First-principles data

| compound | space group | method | remark | result |
|---|---|---|---|---|
| Ti3TaCoAl5 | P4mm | PET-OMat-S (machine-learned potential) | - | arithmetic mean of the Voigt and Reuss shear moduli 74.55 GPa; Young's modulus (Voigt–Reuss–Hill average) 186.5 GPa; elastic stiffness coefficient c11 229.1 GPa; elastic stiffness coefficient c12 53.98 GPa; elastic stiffness coefficient c13 97.24 GPa; elastic stiffness coefficient c33 168.7 GPa |
| Ta₅Pd | P4/mmm, no. 123 | PET-OMAD-S (machine-learned potential) | - | arithmetic mean of the Voigt and Reuss shear moduli 45.25 GPa; Young's modulus (Voigt–Reuss–Hill average) 125.8 GPa; elastic stiffness coefficient c11 228.5 GPa; elastic stiffness coefficient c12 185.2 GPa; elastic stiffness coefficient c13 166.2 GPa; elastic stiffness coefficient c33 226.2 GPa |
| CoAg₃Al₄ | C222, no. 21 | MACE-MPA-0 (machine-learned potential) | - | arithmetic mean of the Voigt and Reuss shear moduli 33.75 GPa; Young's modulus (Voigt–Reuss–Hill average) 91.34 GPa; Poisson's ratio ν_H in the Hill approximation 0.353; isotropic aggregate V_P 4.744 km/s; shear sound speed (polycrystalline) 2.261 km/s; θ_D^el 304.2 K |
| VSnO₄ | Cmmm, no. 65 | vdW-DF2 | - | arithmetic mean of the Voigt and Reuss shear moduli 97.10 GPa; Young's modulus (Voigt–Reuss–Hill average) 247.5 GPa; highest spin moment of any atom 0.978 μ_B; Poisson's ratio ν_H in the Hill approximation 0.275; isotropic aggregate V_P 7.560 km/s; shear sound speed (polycrystalline) 4.215 km/s |
| NaRhF₆ | Fm-3m, no. 225 | SevenNet-l3i5 (machine-learned potential) | - | arithmetic mean of the Voigt and Reuss shear moduli 6.84 GPa; Young's modulus (Voigt–Reuss–Hill average) 18.59 GPa; elastic stiffness coefficient c11 48.22 GPa; elastic stiffness coefficient c12 8.81 GPa; elastic stiffness coefficient c44 2.73 GPa; Poisson's ratio ν_H in the Hill approximation 0.359 |
| HfSi | Fm-3m, no. 225 | PET-OMAD-S (machine-learned potential) | - | arithmetic mean of the Voigt and Reuss shear moduli 48.27 GPa; Young's modulus (Voigt–Reuss–Hill average) 127.8 GPa; elastic stiffness coefficient c11 311.9 GPa; elastic stiffness coefficient c12 25.71 GPa; elastic stiffness coefficient c44 18.41 GPa; Poisson's ratio ν_H in the Hill approximation 0.324 |
| FeCo2Ni | P4mm | PET-OMat-S (machine-learned potential) | - | arithmetic mean of the Voigt and Reuss shear moduli 80.25 GPa; Young's modulus (Voigt–Reuss–Hill average) 207.2 GPa; elastic stiffness coefficient c11 315.2 GPa; elastic stiffness coefficient c12 41.83 GPa; elastic stiffness coefficient c13 130.7 GPa; elastic stiffness coefficient c33 249.5 GPa |
| Ga2Al5P4Sb3 | R3m | DFT (PBEsol) | - | arithmetic mean of the Voigt and Reuss shear moduli 35.65 GPa; Young's modulus (Voigt–Reuss–Hill average) 90.82 GPa; elastic stiffness coefficient c11 118.2 GPa; elastic stiffness coefficient c12 43.95 GPa; elastic stiffness coefficient c13 35.27 GPa |
| NbAu₄ | I4/mmm, no. 139 | PET-OMat-S (machine-learned potential) | - | arithmetic mean of the Voigt and Reuss shear moduli 28.24 GPa; Young's modulus (Voigt–Reuss–Hill average) 79.46 GPa; elastic stiffness coefficient c11 189.1 GPa; elastic stiffness coefficient c12 108.2 GPa; elastic stiffness coefficient c13 130.3 GPa; elastic stiffness coefficient c33 167.0 GPa |
| ordered GaP₀.₂Sb₀.₈ | Imm2, no. 44 | PET-MAD-S 1.6 (machine-learned potential) | - | arithmetic mean of the Voigt and Reuss shear moduli 33.51 GPa; Young's modulus (Voigt–Reuss–Hill average) 82.99 GPa; Poisson's ratio ν_H in the Hill approximation 0.238; H_V (empirical estimate) 5.059 GPa; isotropic aggregate V_P 4.275 km/s; shear sound speed (polycrystalline) 2.506 km/s |
| ordered Ta₀.₅Nb₀.₅C | R3m, no. 160 | PET-OMAD-S (machine-learned potential) | - | arithmetic mean of the Voigt and Reuss shear moduli 183.7 GPa; Young's modulus (Voigt–Reuss–Hill average) 455.8 GPa; elastic stiffness coefficient c11 515.5 GPa; elastic stiffness coefficient c12 140.4 GPa; elastic stiffness coefficient c13 184.5 GPa; elastic stiffness coefficient c33 601.6 GPa |
| zinc-blende MnSe | - | r2SCAN meta-GGA | - | arithmetic mean of the Voigt and Reuss shear moduli 14.30 GPa; Young's modulus (Voigt–Reuss–Hill average) 39.56 GPa; elastic stiffness coefficient c11 68.75 GPa; elastic stiffness coefficient c12 50.48 GPa; elastic stiffness coefficient c44 19.30 GPa; highest spin moment of any atom 4.492 μ_B |
| NiCu₂Al | I-4m2, no. 119 | MACE-MPA-0 (machine-learned potential) | - | arithmetic mean of the Voigt and Reuss shear moduli 58.29 GPa; Young's modulus (Voigt–Reuss–Hill average) 154.3 GPa; elastic stiffness coefficient c11 183.3 GPa; elastic stiffness coefficient c12 108.2 GPa; elastic stiffness coefficient c13 137.9 GPa; elastic stiffness coefficient c33 184.5 GPa |
| Ca₄ZnO₅ | I4, no. 79 | DFT (PBEsol) | - | arithmetic mean of the Voigt and Reuss shear moduli 66.73 GPa; Young's modulus (Voigt–Reuss–Hill average) 167.7 GPa; elastic stiffness coefficient c11 211.9 GPa; elastic stiffness coefficient c12 92.14 GPa; elastic stiffness coefficient c13 62.57 GPa |
| Y6SbP2S3 | C2/m | MACE-MPA-0 (machine-learned potential) | - | arithmetic mean of the Voigt and Reuss shear moduli 48.13 GPa; Young's modulus (Voigt–Reuss–Hill average) 119.3 GPa; Poisson's ratio ν_H in the Hill approximation 0.240 |
| GdTi₂Ir₂ | Fmmm, no. 69 | SevenNet-0 (machine-learned potential) | doubtful: it relaxed to a cell whose proportions differ from the given one's by over 8% | arithmetic mean of the Voigt and Reuss shear moduli 34.47 GPa; Young's modulus (Voigt–Reuss–Hill average) 95.84 GPa; elastic stiffness coefficient c11 186.0 GPa; elastic stiffness coefficient c12 126.9 GPa; elastic stiffness coefficient c13 124.3 GPa; elastic stiffness coefficient c33 189.6 GPa |